DFT results

Calculations on P migration by the interstitial mechanism in NiAl (space group Pm-3m) (at the highest saddle for diffusion in three dimensions, P next to 6 Ni and 3 Al, host Al displaced off the lattice sites) with r2SCAN yield a lower P vibrational frequency ħω normal to the jump path in a rigid host lattice of 52 meV and a higher P vibrational frequency ħω normal to the jump path in a rigid host lattice of 58 meV.